{"compound": "silicon (Si)", "system": "substitutional N (N_{Si}), net spin 1 μB at charge 0 and 0 μB at charge -1", "method": "HISS", "generalised configuration coordinate offset ΔQ between the 0 and -1 charge states [amu^½ Å]": 1.89, "largest single-atom relaxation between charge states 0 and -1 [Å]": 0.26}
{"compound": "gas-phase reaction GeMe3(StBu) → GeMe3 + StBu", "method": "ωB97M(2)//PBE0-D3(BJ)", "remark": "not checked against measurements", "bond dissociation enthalpy (BDE) at 298 K [kJ mol⁻¹]": 334.2}
{"compound": "OH-covered amorphous SiO2 (4.1 nm⁻²)", "system": "etch step (*O)2SiF(OH) + HCl(g) → (*O)SiClF(OH) + *OH (HCl breaking the Si-O back bond), at a site where one Si atom starts bonded to F at 1.59, O at 1.59, O at 1.61, O at 1.63 Å, 1.45 nm² cell", "method": "RPBE//r²SCAN+rVV10", "remark": "r2SCAN+rVV10 missed its lab check on barriers; one patch of a glass that a learned potential made; one site of one small amorphous model; the reference surface relaxed to a lower form; the surface is metastable, as it has a lower form", "activation energy from the adsorbed state [eV]": 1.68, "energy of the transition state relative to the isolated reactants [eV]": 1.53, "reverse barrier [eV]": 0.70}
{"compound": "CH4 adsorbed on bare MgO(100)", "system": "coverage 0.71 per nm², intact", "method": "r²SCAN+rVV10", "E_def(surface) [eV]": 0.00, "adsorbate distortion energy [eV]": 0.00, "adsorbate-surface interaction energy E_int at the adsorbed geometry [eV]": -0.18, "E_ads,nl (nonlocal dispersion part of the adsorption energy) [eV]": -0.09, "adsorption ΔZPE [eV]": 0.03, "maximum adsorbate vibrational wavenumber (harmonic approximation) [cm^-1]": 3146}